Computed values

crystal  space group  functional  result
RbHf2Se6  Immm, no. 71  r2SCAN+rVV10  solar absorptance of a flat surface 59 %; negative of the ratio of the real to the imaginary part of the permittivity at 633 nm 0.00; power reflection coefficient at 633 nm 40 %; T_vis (daylight, 200 nm thick film) 3 %; polarization contrast in reflectance at 633 nm 42 points
MgAlGe  P4/nmm, no. 129  r2SCAN  solar absorptance of a flat surface 33 %; negative of the ratio of the real to the imaginary part of the permittivity at 633 nm 0.29; power reflection coefficient at 633 nm 53 %
BaMg4Hg5  P4/mmm, no. 123  r2SCAN+rVV10  solar absorptance of a flat surface 17 %; negative of the ratio of the real to the imaginary part of the permittivity at 633 nm 2.16; power reflection coefficient at 633 nm 86 %; T_vis (daylight, 10 nm thick film) 30 %; polarization contrast in reflectance at 633 nm 6 points
NaRaNiGe  Cmcm, no. 63  r2SCAN  solar absorptance of a flat surface 43 %; negative of the ratio of the real to the imaginary part of the permittivity at 633 nm 0.61; power reflection coefficient at 633 nm 54 %; T_vis (daylight, 10 nm thick film) 56 %; polarization contrast in reflectance at 633 nm 4 points; avg. imaginary dielectric constant from band-to-band transitions (800–2500 nm) 27.2